InAs (F-43m), under a constant hydrostatic pressure of 8 GPa, in tension along [100], other stresses relaxed, stress and strain counted from the hydrostatic state | r²SCAN (remark: past the first instability in r2SCAN) | true tensile stress at 20% strain: 14.3 GPa | true tensile stress at 22.5% strain: 15.9 GPa | true tensile stress at 25% strain: 17.1 GPa | true tensile stress at 27.5% strain: 17.8 GPa | true tensile stress at 30% strain: 18.1 GPa | true tensile stress at 31.2% strain: 17.7 GPa